At the rev-vdW-DF2 level, Sn substituting for one N atom in the outermost layer of the TiN(100) surface (tin relaxes away from the ideal site) shows a vertical offset of Sn above the highest atoms of the clean substrate of 1.66 Å, an off-centre displacement of the tin atom of 1.66 Å, a distance between Sn and the closest Ti atom of 2.84 Å, a distance between Sn and the closest N atom of 3.46 Å, a Bader charge on Sn of -0.84 e and a maximal displacement magnitude among host atoms of 0.15 Å.